Task: estimate the r²SCAN result for RaTa6O16 (Amm2).
Answer: formation energy relative to the convex hull 14 meV/atom, cohesive energy 7.25 eV atom⁻¹, density ρ 8.54 g/cm^3 and formation enthalpy with spin-orbit coupling -3.132 eV atom⁻¹